Simulation summary

Ba3Y [Cmmm] was studied in PET-OMat-S (machine-learned potential), where its E_form equals 0.18 eV/atom. CaNi3B [#99] was studied in r2SCAN+rVV10 (remark: doubtful: it includes the strain energy of another functional's geometry), where its E_form equals -0.20 eV/atom. MgZr2Cu [P4mm] was studied in WC, where its E_form equals -0.08 eV/atom. RuPtAgAl3 [#38] was studied in BEEF-vdW, where its E_form equals -0.42 eV/atom.